[Stillinger-Weber (force field)] Zn6SeSTe4 (I222), -2.4% biaxial strain in the (010) plane, other dimensions held (remark: doubtful: it relaxed to a cell whose proportions differ from the given one's by over 8%): energy relative to the unstrained cell = 17.56 meV/atom, mean in-plane stress, positive in tension = -5.187 GPa
[PBEsol] Ca2RhAgN (P4/mmm): volume = 18.6 Å³ per atom
[PET-OMAD-S (machine-learned potential)] Na2CaGeCl6 (#146) (remark: without LO-TO splitting): highest zone-center phonon = 237 cm⁻¹
[PBEsol] Hf3Te (#223): volume = 20.7 Å³ per atom
[PBEsol] Sr2AgAl (#225) (remark: without LO-TO splitting): highest zone-center phonon = 172 cm⁻¹
[HSE06] Rb2O (#166): computed band gap = 1.23 eV
[r2SCAN] MnCo3Al2 (#123): lattice constant a = 2.853 Å, lattice constant c = 8.482 Å, density = 6.871 g/cm³, mean distance to the nearest neighbour = 2.457 Å, mean distance from Mn to its 8 nearest neighbours = 2.465 Å
[HSE06] Cd3Zn3SeTe5 (P3m1), +3% uniaxial strain along [0001]: lowest optical phonon at the zone centre (negative if imaginary) = 22.10 cm⁻¹
[GFN1-xTB (tight binding)] Ga3AlN4 (I-42m): volume = 12.8 Å³ per atom
[rVV10] WMo3S4Se2Te2 (#156): formation energy = -0.61 eV per atom
[MACE-MPA-0 (machine-learned potential)] V2TaNbC4 (#25): volume = 10.2 Å³ per atom
[TM] PtSi4C4Sn (#156), under biaxial strain of +1.5% in the (11-20) plane, other dimensions fixed (remark: doubtful: the cell isn't fully relaxed): density of states within about 0.2 eV of the Fermi level = 0.165 states/eV per atom, energy relative to the unstrained cell = 7.783 meV/atom, mean in-plane stress, positive in tension = 6.589 GPa
[MACE-MPA-0 (machine-learned potential)] Mo2CSi (#31): shear modulus (Hill average) = 83.19 GPa, Young's modulus (Hill average) = 223.2 GPa, Poisson's ratio (Hill average) = 0.341, longitudinal speed of sound in a polycrystal = 6.714 km/s, transverse speed of sound in a polycrystal = 3.295 km/s, elastic Debye temperature = 473.8 K
[MACE-MPA-0 (machine-learned potential)] Ti3Rh2Ag (#123): elastic constant C44 = 62.97 GPa, Poisson's ratio (Hill average) = 0.386, longitudinal speed of sound in a polycrystal = 5.001 km/s, transverse speed of sound in a polycrystal = 2.155 km/s, elastic Debye temperature = 289.1 K
[SOGGA] InGa3P3Sb (#156): lowest optical phonon at the zone centre (negative if imaginary) = 40.47 cm⁻¹
[HSE06] LiYTe2 (#164): computed smallest direct gap = 2.507 eV